compound; space group; case; functional; remark; result
quartz (SiO₂); P3₂21; (Cuᵢ–N_O) defect complex, charge +2, spin 1, about C1 symmetry, nucleus: O with 2 Si at 1.64 to 1.66 Å, 2.52 Å from the atom with the most spin; r2SCAN on HSE06 geometries; in a test radical the isotropic part was over 25% off the all-electron value; "¹⁷O A_iso -15.8 MHz; ¹⁷O anisotropic hfi parameter (A∥ − a)/2 -5.27 MHz"
cubic Li₂AgIn; F4̄3m; -; r2SCAN+SOC; not checked against measurements; "EPC constant λ 0.410; λtr 0.402; Allen-Dynes logarithmic average phonon frequency 12.1 meV"
bare Ru(0001); -; "tetrakis(dimethylamido)hafnium adsorbed on a full inhibitor layer of 1-hexyne (bound by BuCCH → C6H9* + ½ H2; 6.3 per nm²), less one molecule per cell,, 1.57 nm² cell"; r2SCAN+rVV10; -; "minimum interatomic distance between Hf of the adsorbed molecule and H of the inhibitor layer 2.92 Å; precursor Hf height above the top non-hydrogen atom of the undisturbed layer 3.7 Å; net Bader charge of the adsorbed molecule 0.02 e"
loss of one H atom from adsorbed CH₃CCH₂ to the Co(0001) surface, leaving CH₂CCH₂* and H*; -; -; harmonic transition-state theory on r2SCAN+rVV10//rev-vdW-DF2; "the same calculation in rev-vdW-DF2 missed its lab check on barriers; the program warned about an electronic state"; log10 kb (s⁻¹ per site, unit coverages) at 300 °C 8.3